{"compound": "B20 manganese monosilicide", "measured": "density 5.9 g/cm³ (cubic)", "method": "PBEsol", "density [g/cm³]": 6.17, "states at Fermi level [per eV per atom]": 0.69}
{"compound": "MnRhSi", "space_group": "#189", "method": "r2SCAN", "density [g/cm³]": 7.45, "cohesive energy [eV/atom]": 5.17, "states at Fermi level [per eV per atom]": 0.25}
{"compound": "FeMnO6Ru", "space_group": "#149", "method": "r2SCAN+U", "density [g/cm³]": 5.65, "energy above competing phases [meV/atom]": 18}
{"compound": "S5SbScSn", "space_group": "#11", "method": "r2SCAN+rVV10", "density [g/cm³]": 3.59, "energy above competing phases [meV/atom]": 58, "cohesive energy [eV/atom]": 4.16}
{"compound": "Al4CoFe4Si", "space_group": "#6", "method": "r2SCAN", "density [g/cm³]": 5.90, "energy above competing phases [meV/atom]": 44, "cohesive energy [eV/atom]": 4.52, "states at Fermi level [per eV per atom]": 0.19}
{"compound": "AlInSn", "space_group": "#143", "method": "r2SCAN", "density [g/cm³]": 5.40}
{"compound": "Ga3IrP3Th5", "space_group": "#156", "method": "r2SCAN", "density [g/cm³]": 9.59, "energy above competing phases [meV/atom]": 63, "cohesive energy [eV/atom]": 5.86, "states at Fermi level [per eV per atom]": 0.52}
{"compound": "Co2Fe2HfSc3Sn4", "space_group": "#6", "method": "r2SCAN", "density [g/cm³]": 7.49, "energy above competing phases [meV/atom]": 141, "cohesive energy [eV/atom]": 4.54, "states at Fermi level [per eV per atom]": 0.50}
{"compound": "CuO2Zn", "space_group": "#12", "method": "r2SCAN", "density [g/cm³]": 6.69, "energy above competing phases [meV/atom]": 96, "cohesive energy [eV/atom]": 3.87}
{"compound": "O5Sr2Y2", "space_group": "#11", "method": "r2SCAN", "density [g/cm³]": 5.24, "energy above competing phases [meV/atom]": 29, "cohesive energy [eV/atom]": 6.35}
{"compound": "Cu4SnTe4", "space_group": "P-1", "method": "r2SCAN+rVV10", "density [g/cm³]": 6.45, "energy above competing phases [meV/atom]": 73, "cohesive energy [eV/atom]": 3.40, "states at Fermi level [per eV per atom]": 0.29}
{"compound": "Ti3B", "space_group": "Cmcm", "method": "r2SCAN", "density [g/cm³]": 4.53, "energy above competing phases [meV/atom]": 70, "cohesive energy [eV/atom]": 5.44, "states at Fermi level [per eV per atom]": 0.80}
{"compound": "AlTiS3", "space_group": "P63/mmc", "method": "r2SCAN+rVV10", "density [g/cm³]": 2.93, "energy above competing phases [meV/atom]": 81, "cohesive energy [eV/atom]": 4.96, "states at Fermi level [per eV per atom]": 0.27}
{"compound": "Mn2Nb3Pd", "space_group": "#141", "method": "r2SCAN", "density [g/cm³]": 8.38, "energy above competing phases [meV/atom]": 163, "cohesive energy [eV/atom]": 5.00, "states at Fermi level [per eV per atom]": 0.79}
{"compound": "Ta3V", "space_group": "#12", "method": "r2SCAN", "density [g/cm³]": 14.38, "energy above competing phases [meV/atom]": 27, "cohesive energy [eV/atom]": 7.17, "states at Fermi level [per eV per atom]": 0.72}
{"compound": "Ga2Ni3Sb4", "space_group": "#164", "method": "r2SCAN+rVV10", "density [g/cm³]": 7.50, "energy above competing phases [meV/atom]": 47, "cohesive energy [eV/atom]": 3.79, "states at Fermi level [per eV per atom]": 0.32}